First-principles data

formula; space group; method; N(E) within ~0.4 eV of E_F [states/eV per atom]; spin polarisation near the Fermi level [%]; max. atomic spin moment m_s [μB]
barium titanium ruthenium oxide (BaTiRuO6); P312; r2SCAN meta-GGA; 0.292; 99.09; 1.453